Calculations on ordered Hf0.25Zr0.75N (P4/mmm, no. 123) (+1.2% (001) biaxial strain) with PET-MAD-S 1.6 (machine-learned potential) yield a volume of 12.3 Å³/atom.

With DFT (PBEsol), we obtain for ZnO (P63mc, no. 186) a lowest optical phonon at the zone centre (negative if imaginary) of 72.54 cm⁻¹.

Calculations on Pb7SeTe6 (C2/m, no. 12) with r2SCAN meta-GGA (remark: doubtful) yield a mean electron mass of 0.18 m_e.

Calculations on a 2D slab of VBr3 (strained +0.5% along both in-plane axes) with LAK yield a largest spin moment on one atom of 1.883 μB.

Experimentally, unstrained SnO2 (rutile, P42/mnm) has a = 4.734, c = 3.185 Å and a density of 6.85 g/cm³. With DFT (PBE), we obtain for rutile SnO2 (P42/mnm, no. 136) (+3% (001) biaxial strain) a lattice constant a of 4.965 Å, a lattice constant c of 3.180 Å, a density of 6.385 g/cm³, a mean distance to the nearest neighbour of 2.086 Å, a shortest distance from O to its first shell of neighbours of 2.086 Å and a longest distance from O to its first shell of neighbours of 2.161 Å.

With CHGNet 0.3.0 (machine-learned potential), we obtain for HfSnTe4 (I-4) a volume of 41.7 Å³/atom.

With DFT-LDA, we obtain for GePbCSn (R3m, no. 160) a density of states within about 0.2 eV of the Fermi level of 0.212 states/eV per atom and a mean Fermi velocity of 4.997 10⁵ m/s.

With Stillinger-Weber (force field), we obtain for ordered Hg0.125Zn0.875Se0.125Te0.875 (Pm, no. 6) (+1% [001] uniaxial strain) an energy relative to the unstrained cell of 0.605 meV/atom and a uniaxial stress, positive in tension of 0.705 GPa.

With DFT (PBE), we obtain for ZrPtSi (F-43m, no. 216) a lattice constant a of 6.126 Å, a density of 9.082 g/cm³, a mean distance to the nearest neighbour of 2.653 Å, a shortest distance from Si to its first shell of neighbours of 2.653 Å and a longest distance from Si to its first shell of neighbours of 2.653 Å.

With PET-OMat-S (machine-learned potential), we obtain for WV3O8 (Pmmm, no. 47) (remark: doubtful: it relaxed to a cell whose proportions differ from the given one's by over 8%) a volume of 10.9 Å³/atom.

Calculations on Mn2AuAl (Pmmm) (+1.5% biaxial strain in the (001) plane) with DFT (PBE) yield a density of states within about 0.2 eV of the Fermi level of 0.706 states/eV per atom, a mean Fermi velocity of 3.380 10⁵ m/s, a spin polarisation near the Fermi level of -46.16 % and a largest spin moment on one atom of 3.378 μB.

With HSE06 hybrid DFT, we obtain for a 2D slab of SnPtS4 a computed smallest direct gap of 2.644 eV.

Calculations on ordered W0.25Mo0.75Se2 (P-6m2, no. 187) (+1.5% [0001]/[11-20] shear strain) with PBE+D3(BJ) yield an energy relative to the unstrained cell of 0.310 meV/atom and a shear stress of 0.334 GPa.

Calculations on a 2D slab of VSe2 (strained +2.4% along both in-plane axes) with r2SCAN meta-GGA (remark: not the ground state) yield a lowest optical phonon at the zone centre (negative if imaginary) of 100.8 cm⁻¹.

With DFT-LDA, we obtain for ZrTi9Ge6 (Amm2) (at 3 GPa) a density of states within about 0.4 eV of the Fermi level of 0.736 states/eV per atom.

With MACE-MPA-0 (machine-learned potential), we obtain for ordered In0.6Ga0.2Al0.2N (Cm, no. 8) a lowest optical phonon at the zone centre (negative if imaginary) of 83.82 cm⁻¹.